| compound | system | functional | remark | result |
|---|---|---|---|---|
| amorphous HfO2 film surface with an areal OH density of 6.7/nm² | reaction [C2H5O]* + Hf(NEtMe)4 → NEtMe* + [C2H5O]Hf(NEtMe)3 (Hf(NEtMe)4 = tetrakis(ethylmethylamido)hafnium) at a full inhibitor layer of ethanol (bound by EtOH + OH* → C2H5O* + H2O; 5.9 per nm²), less one molecule per cell,, 1.19 nm² cell | rev-vdW-DF2//r²SCAN+rVV10 | not checked against measurements; crowded by its periodic images; from a constrained structure, not a true saddle; one patch of a glass that a learned potential made | activation barrier from the adsorbed state 2.16 eV |
| amorphous Ta2O5 at 4.7 OH·nm⁻² bearing the O-Ru(EtCp)* species left when Ru(EtCp)(dmpd) reacts with O-H* and loses its dmpd ligand as Hdmpd | reaction Ru(EtCp)* + H2 → RuH* + EtCpH, 1.27 nm² cell, gas at 10 Pa | transition-state theory on optB88-vdW//r²SCAN+rVV10 | not checked against measurements; a bond of the adsorbed molecule is much longer than in the gas; from a constrained structure, not a true saddle; one patch of a glass that a learned potential made; the precursor's own reaction is doubtful; the slab has a lower form; with estimated vibrations | log k (base 10, k in s⁻¹) for the surface reaction from the adsorbed state at 250 °C 5.2 |